Calculated properties

With DD-PBE0 on HSE06 geometries, we obtain for Li on Mg's site next to a vacancy of Mg in MgO in Fm-3m (charge -1, spin 1, about C2v symmetry, nucleus: Mg with 6 O at 2.03 to 2.15 Å, 2.1 Å from the atom with the most spin, mean of 2 alike) a CQ(²⁵Mg) of -2.64 MHz and a net spin within the atom's Voronoi cell of -0.005 electrons.